Within r²SCAN, TaAl3 (I4/mmm) (D022 structure, in tension along [101], other stresses relaxed) is found to have a transverse strain (along [010], at 1% tensile strain) of -0.2 %, a transverse strain (along [010], at 2.5% tensile strain) of -0.5 %, a transverse strain (along [010], at 5% tensile strain) of -1.1 %, a transverse strain (along [010], at 7.5% tensile strain) of -1.7 %, a transverse strain (along [010], at 10% tensile strain) of -2.4 % and a transverse strain (along [010], at 12.5% tensile strain) of -3.3 %.
Within r2SCAN+rVV10, the added Ga atom (originally bonded to 6 F) carrying 3 OCH3 (the surface has 3 F fewer) on GaF3(01-12) with a single GaF3 unit added (in-plane supercell area: 2.01 nm2) is found to have a Bader charge of the Ga atom of 2.10 e, a total Bader charge of the ligands of -1.78 e, an outward displacement of the Ga atom of -0.02 Å, a length of the Ga atom's shortest bond to the surface of 2.00 Å and a number of the Ga atom's remaining bonds to the surface of 2.
Within PBEsol on r2SCAN geometries, a Mn-on-Si substitution (Mn_Si) in Ni2Si (Pnma) (element-rich limits at μi = μi(pure element) or where a vacancy formation energy reaches zero, other compounds neglected) (remark: not checked against measurements) is found to have a solution energy (Ni-rich, Mn from bulk Mn) of -0.06 eV and a solution energy (Si-rich, Mn from bulk Mn) of 1.82 eV.
the dissociation of adsorbed AlH(CH3)2 into adsorbed Al(CH3)2 and H on CH2CHCH2-precovered Al/Ir-terminated IrAl(110) (2.9 CH2CHCH2/nm²) (periodic surface cell of 1.02 square nanometres) was studied in rev-vdW-DF2 (remark: this method puts whole depositions too far uphill), where its reaction energy (each species adsorbed separately) equals -0.07 eV.
H at a subsurface interstitial site of Mo(100) (adsorbate density 10.1 H nm⁻² (8/cell), lowest-energy subsurface position of the weakest-bound atom for depths down to 2.15 Å, remaining adsorbates on the surface) was studied in rev-vdW-DF2, where its largest displacement of a host atom (in the cell, from all its H atoms together) equals 0.58 Å and its strain energy of the host lattice (in the cell, from all its H atoms together) equals 0.91 eV.
Within r²SCAN, a defect pair of a C-on-Al substitution and a C-on-Al substitution (C_Al–C_Al) in alpha-Al2O3 (charge +4, Ci symmetry, local vibrational mode: the 4th highest of 6, shared by the defect's C and C) (remark: its lab check passed, but had no case like this) is found to have a harmonic wavenumber of 1307 cm-1 and a harmonic wavenumber (¹³C in place of ¹²C at both of the defect's C) of 1269 cm-1.
Gallium as a solute on the (111) face of Cu (Fm-3m) (with respect to substitutional Ga on a mid-terrace top-layer Cu site, unreconstructed stepped (332) surface with 11.7 Å wide terraces separated by close-packed, {111}-microfaceted B steps, one Ga every 7.6 Å along the step direction) was studied in RPBE on rescaled PBEsol geometries (remark: not checked against measurements; sensitive to the k-mesh), where its site energy (in place of a step-edge Cu atom) equals -0.04 eV, its site energy (in place of a top-layer Cu atom at the step's foot) equals 0.26 eV, its site energy (attached to the step as an adatom, with the extra Cu atom at the bulk's energy) equals 0.25 eV and its site energy (as an adatom on the terrace, with the extra Cu atom at the bulk's energy) equals 0.65 eV.
Within r2SCAN ΔSCF, C on O's site next to interstitial Li in β-Ga2O3 (C2/m) (charge -1, on the O site with 4 Ga at 1.87 to 2.07 Å, atom: Li with 3 O at 1.80 to 1.89 Å, 1 C at 2.21 Å and 2 Ga at 2.25 to 2.30 Å, part of the defect) (remark: such values missed their lab check, which had only other elements) is found to have a core-level Li 1s binding-energy shift (relative to Li on Ga's site at charge -2) of 0.77 eV, an initial-state part of the Li 1s shift (relative to Li on Ga's site at charge -2) of 1.43 eV and a final-state (screening) part of the Li 1s shift (relative to Li on Ga's site at charge -2) of -0.66 eV.
adsorbed CH3C(CH2)CH3 on Ni(111) was studied in detailed balance with unit sticking on optB88-vdW//rev-vdW-DF2 (remark: the same calculation in rev-vdW-DF2 missed its lab check on binding energies), where its log10 of the desorption rate constant in s⁻¹ (200 °C) equals 6.3, its log10 of the desorption rate constant in s⁻¹ (300 °C) equals 8.3 and its log10 of the desorption rate constant in s⁻¹ (400 °C) equals 9.6.
The etch step CH3Cl(g) → CH3 (on 1 Ge) + Cl (on 1 Ge) (CH3Cl breaking its C-Cl bond) on bare Ge(111), with adatoms and rest atoms (2×2) (lateral cell size: 1.66 nm²) was studied in HSE06-D3(BJ)//r2SCAN+rVV10 (remark: not checked against measurements), where its activation barrier (from the adsorbed state) equals 0.83 eV, its transition-state energy (relative to the separated reactants) equals 0.42 eV, its reverse barrier equals 2.54 eV and its overall barrier (largest rise from any state to a later one) equals 0.83 eV.
The band of the bend of OH bonded to Si (mixed with the Si-O stretch of OH bonded to Si; one mode per cell) at the reacting site before the step O-HfCl3* + H2Se → O-HfCl2(SeH)* + HCl (earlier: HfCl4 binds at O-H and loses Cl as HCl) on α-cristobalite SiO2(101) surface with 4.9 single silanol groups per nm² (slab model with a cell area of 1.6 nm²) was studied in GGA-PBEsol (remark: not checked against measurements; rough, from few k-points), where its infrared intensity (per cell, summed over both in-plane directions) equals 210 km/mol.
The etch step (*C)3CH + CH3(g) → (*C)3C• + CH4(g) (CH3• taking H) on diamond(111) surface with a full monolayer of H, one per top C atom (lateral cell size: 0.88 nm²) was studied in HSE06-D3(BJ)//r2SCAN+rVV10 with a CCSD(T) cluster correction (remark: not checked against measurements), where its adsorption energy before reaction (negative if bound) equals -0.11 eV, its reaction energy (from the separated reactants to the separated products) equals -0.16 eV, its reaction energy (from the separated reactants to the adsorbed products, before desorption) equals -0.31 eV and its desorption energy of the gaseous product equals 0.14 eV.
Within optB88-vdW on rev-vdW-DF2 geometries, an ordered monolayer of the thiol C11H24OS (R-SH → RS* + ½ H2, R = 11-hydroxyundecyl) on clean (110) facet of RuAl (molecular coverage 3.19 nm⁻², 2 per periodic cell) (remark: not checked against measurements; r2SCAN+rVV10's magnetism here may be an artefact) is found to have a reaction energy per molecule (from the uncoated surface and the gas, negative if favourable) of -3.32 eV.
Within PBEsol on HSE06 geometries, a defect pair of a Mg-on-Hf substitution and an interstitial Cu atom (Mg_Hf–Cu_i) in monoclinic HfO2 (charge 0, spin 1/2, about C1 symmetry, nucleus: Cu with 4 O at 1.90 to 1.95 Å, 1 Mg at 2.46 Å and 1 Hf at 2.65 Å, part of the defect and with the most spin) is found to have a net spin on the atom (in its Voronoi cell) of 0.529 electrons.
Within r2SCAN+rVV10 on rescaled r2SCAN geometries, one S atom captured by the Au monovacancy in AuAl2 (Fm-3m) (sulfur with 8 Al in its first coordination shell) (remark: not checked against measurements; the lowest interstitial has a host atom off its site, which may take a high barrier to reach; in the undisturbed crystal it would dissolve less, bind to vacancies more strongly and perhaps move faster) is found to have a binding energy of interstitial S to the vacancy (positive if they attract, without zero-point energy) of 3.41 eV and a binding energy of interstitial S to the vacancy (positive if they attract, with zero-point energy from r2SCAN) of 3.43 eV.
The ligand transfer F* + BCl3 → Cl* + BFCl2, which hands Cl to a top Hf atom (originally bonded to 6 F; already with 1 Cl in place of as many F) on HfF4(100) slab (in-plane supercell area: 1.52 nm2) was studied in rev-vdW-DF2//r2SCAN+rVV10 (remark: not checked against measurements), where its adsorption energy before reaction (negative if bound) equals -0.32 eV, its reaction energy (from the separated reactants to the separated products) equals 0.05 eV, its reaction energy (from the separated reactants to the adsorbed products, before desorption) equals -0.17 eV and its desorption energy of the gaseous product equals 0.23 eV.